First-principles data

When a neutral aluminum antisite on the scandium site (Al_{Sc}) in ScZnGaAl [Pmmm] (32-site supercell) is calculated with HISS, the density of states within about 0.4 eV of the Fermi energy is 0.269 states/eV per atom. We ran vdW-DF3-opt2 on substitutional antimony on the phosphorus site (Sb_{P}) (site 3 of 5) in Nb8As3P5 [Pmm2] (20% Sb doping) and found that its density of states within about 0.4 eV of the Fermi energy is 0.349 states/eV per atom. When substitutional magnesium on the aluminum site (Mg_{Al}) in A15 Nb3Al (1/16 substitution) is calculated with DFT-r2SCAN, the density of states within about 0.4 eV of the Fermi energy is 1.174 states/eV per atom. We ran DFT-r2SCAN on beryllium on a lattice site (Be_{Sn}) in alpha-Sn [Fd-3m] (1/32 substitution) and found that its density of states within about 0.4 eV of the Fermi energy is 0.253 states/eV per atom. We ran HISS on substitutional lithium on the palladium site (Li_{Pd}) (11-fold site) in Pd2Ge [P31m] (1/18 substitution) and found that its density of states within about 0.4 eV of the Fermi energy is 0.149 states/eV per atom. When Au10ZnAgSb2 [I4/mmm] is calculated with OFR2, the density of states within about 0.4 eV of the Fermi energy is 0.396 states/eV per atom. When Ta substituting for Hf in HfGe2 [C2/c] (1 in 10) is calculated with HISS, the density of states within about 0.4 eV of the Fermi energy is 0.273 states/eV per atom. When substitutional bismuth on the germanium site (Bi_{Ge}) in FeGe2 [I4/mcm] (1/16 substitution) is calculated with DFT-PBEsol, the density of states within about 0.4 eV of the Fermi energy is 0.603 states/eV per atom, the degree of spin polarisation around E_F is -29.35 %, the total spin magnetic moment of the cell is 8.84 μ_B and the largest on-site spin moment is 1.288 μ_B. When P substituting for N in Ti2RhN [R-3m] (1 in 7) is calculated with r2SCAN+SOC, the density of states within about 0.4 eV of the Fermi energy is 0.661 states/eV per atom. We ran vdW-DF2 on the neutral mercury self-interstitial (Hg_{i}) in beta-Hg (32-site supercell) (remark: doubtful) and found that its density of states within about 0.4 eV of the Fermi energy is 0.214 states/eV per atom. We ran DFT-PBEsol on substitutional nickel on the platinum site (Ni_{Pt}) in MgPt2Ga [P4/mmm] (1/16 substitution) and found that its density of states within about 0.4 eV of the Fermi energy is 0.264 states/eV per atom. When the neutral carbon interstitial (C_{i}) in ZrMnPt2 [P4/mmm] (32-site supercell) is calculated with DFT-PBEsol, the density of states within about 0.4 eV of the Fermi energy is 0.592 states/eV per atom, the degree of spin polarisation around E_F is -56.02 %, the total spin magnetic moment of the cell is 20.68 μ_B and the largest on-site spin moment is 2.899 μ_B.